Simulation summary

aqueous-phase oxidation of GeH(SiH3)(OH)-SiH3 (a model cluster for SiGe) with H2SO5 at the Ge-Si bond, 3 extra waters included explicitly, relative to the preassociated etchant at 1 M, single-step oxidation path
functional: ωB97M-V/SMD//B3LYP-D4
remark: this method missed its lab check; ωB97M-V's barriers for Ge and SiGe are far above those from measured etch rates
gas-phase electronic energy term in the Gibbs free energy barrier ΔG‡ at 25 °C: 43.5 kJ/mol
continuum solvation component of the Gibbs free energy barrier at 25 °C: -13.5 kJ/mol
zero-point vibrational energy (ZPVE) contribution to the Gibbs energy of activation at 25 °C: -2.0 kJ/mol
thermal enthalpy correction to ΔG‡ (excluding ZPE) at 25 °C: 0.0 kJ/mol
entropic barrier −TΔS‡ at 25 °C: 52.7 kJ/mol

the aqueous cleavage of the Si-O bond of Si(OSiH3)(OH)F-OSiH3 (a cluster model of SiO2) by HF with HCl, 3 further explicit waters, etchant at 1 mol/L, its parts already together, associative path
functional: ωB97M-V/SMD//B3LYP-D4
remark: this method missed its lab check
gas-phase electronic energy term in the Gibbs free energy barrier ΔG‡ at 25 °C: -12.5 kJ/mol
continuum solvation component of the Gibbs free energy barrier at 25 °C: -18.3 kJ/mol
zero-point vibrational energy (ZPVE) contribution to the Gibbs energy of activation at 25 °C: 17.6 kJ/mol
thermal enthalpy correction to ΔG‡ (excluding ZPE) at 25 °C: -2.7 kJ/mol
entropic barrier −TΔS‡ at 25 °C: 62.8 kJ/mol

HF2⁻ attack on a Hf(OH)3-OHf(OH)3 cluster representing HfO2 with Hf–O bond rupture in aqueous medium, no added explicit water, 1 mol L⁻¹ etchant, pathway initiated by coordination of the incoming group at the metal
functional: ωB97M-V/SMD//B3LYP-D4
remark: this method missed its lab check; a lower path may exist; the metal has fewer neighbors than in many solids, so may react far more easily than its film; the metal may hold too few waters; with so few waters the barrier may be far off; ωB97M-V's barriers on metals are below measured ones; forms with a further bridge, which can be much lower, were left out
gas-phase electronic energy term in the Gibbs free energy barrier ΔG‡ at 25 °C: 44.8 kJ/mol
continuum solvation component of the Gibbs free energy barrier at 25 °C: 11.3 kJ/mol
zero-point vibrational energy (ZPVE) contribution to the Gibbs energy of activation at 25 °C: -0.7 kJ/mol
thermal enthalpy correction to ΔG‡ (excluding ZPE) at 25 °C: -3.1 kJ/mol
entropic barrier −TΔS‡ at 25 °C: 6.1 kJ/mol

aqueous cleavage of the Sn-O bond of Sn(OH)3-OIn(OH)2(H2O) (a cluster model of an oxide of In, Ga, Zn or Sn, such as IGZO or ITO) by acid hydrolysis with H3O⁺, hydrolysis reaction, 3 additional explicit waters, etchant concentration 1 mol/L
functional: ωB97M-V/SMD//B3LYP-D4
remark: this method missed its lab check; the metal has fewer neighbors than in many solids, so may react far more easily than its film; the metal may hold too few waters; ωB97M-V's barriers on metals are below measured ones; forms with a further bridge, which can be much lower, were left out
gas-phase electronic energy term in the Gibbs free energy barrier ΔG‡ at 25 °C: 24.9 kJ/mol
continuum solvation component of the Gibbs free energy barrier at 25 °C: 29.0 kJ/mol
zero-point vibrational energy (ZPVE) contribution to the Gibbs energy of activation at 25 °C: -2.4 kJ/mol
thermal enthalpy correction to ΔG‡ (excluding ZPE) at 25 °C: -3.9 kJ/mol
entropic barrier −TΔS‡ at 25 °C: 8.9 kJ/mol

the aqueous cleavage of the Si-H bond of Si(OH)3-H by F⁻ with NH4⁺, 3 further explicit waters, etchant at 1 mol/L, its parts already together, associative path
functional: ωB97M-V/SMD//B3LYP-D4
remark: this method missed its lab check
gas-phase electronic energy term in the Gibbs free energy barrier ΔG‡ at 25 °C: -11.7 kJ/mol
continuum solvation component of the Gibbs free energy barrier at 25 °C: 37.5 kJ/mol
zero-point vibrational energy (ZPVE) contribution to the Gibbs energy of activation at 25 °C: -0.7 kJ/mol
thermal enthalpy correction to ΔG‡ (excluding ZPE) at 25 °C: -0.7 kJ/mol
entropic barrier −TΔS‡ at 25 °C: 51.8 kJ/mol

Ge(OH)3-GeH3 as a germanium cluster model, Ge-Ge bond oxidized by H2O2(aq) with F⁻(aq), 3 more explicit waters, c(etchant) = 1 mol/L, etchant preassembled, oxidation in multiple steps
functional: ωB97M-V/SMD//B3LYP-D4
remark: this method missed its lab check; probably too high, as this functional overestimates saddles with a long O-O bond; ωB97M-V's barriers for Ge and SiGe are far above those from measured etch rates
gas-phase electronic energy term in the Gibbs free energy barrier ΔG‡ at 25 °C: -35.1 kJ/mol
continuum solvation component of the Gibbs free energy barrier at 25 °C: 104.0 kJ/mol
zero-point vibrational energy (ZPVE) contribution to the Gibbs energy of activation at 25 °C: -4.8 kJ/mol
thermal enthalpy correction to ΔG‡ (excluding ZPE) at 25 °C: -1.9 kJ/mol
entropic barrier −TΔS‡ at 25 °C: 57.9 kJ/mol

Al–N bond cleavage in AlCl2(H2O)-NH2 (a cluster model of AlN) by HBr in aqueous solution, microsolvated by 3 additional H2O, c(preassociated etchant) = 1 mol/L, entering ligand first adds to the metal center
functional: ωB97M-V/SMD//B3LYP-D4
remark: this method missed its lab check; the metal has fewer neighbors than in many solids, so may react far more easily than its film; the metal may hold too few waters; ωB97M-V's barriers on metals are below measured ones
gas-phase electronic energy term in the Gibbs free energy barrier ΔG‡ at 25 °C: 126.8 kJ/mol
continuum solvation component of the Gibbs free energy barrier at 25 °C: -24.2 kJ/mol
zero-point vibrational energy (ZPVE) contribution to the Gibbs energy of activation at 25 °C: -7.0 kJ/mol
thermal enthalpy correction to ΔG‡ (excluding ZPE) at 25 °C: 1.6 kJ/mol
entropic barrier −TΔS‡ at 25 °C: -4.1 kJ/mol

aqueous silicon–hydrogen bond oxidation in the SiH(SiH3)F–H cluster model of Si with HO2⁻ as the oxidant, 3 additional explicit water molecules, 1 M etchant, stepwise oxidation
functional: ωB97M-V/SMD//B3LYP-D4
remark: this method missed its lab check; probably too high, as this functional overestimates saddles with a long O-O bond
gas-phase electronic energy term in the Gibbs free energy barrier ΔG‡ at 25 °C: 65.6 kJ/mol
continuum solvation component of the Gibbs free energy barrier at 25 °C: 13.5 kJ/mol
zero-point vibrational energy (ZPVE) contribution to the Gibbs energy of activation at 25 °C: -8.4 kJ/mol
thermal enthalpy correction to ΔG‡ (excluding ZPE) at 25 °C: -0.8 kJ/mol
entropic barrier −TΔS‡ at 25 °C: 2.5 kJ/mol